Calculated properties

According to r2SCAN, Mo4 Na4 O16 U1 (I4₁/a) (remark: may include the filling of a band) has a voltage for the loosest Na atom of 3.53 V and a binding energy of the loosest Na atom of 3.53 eV.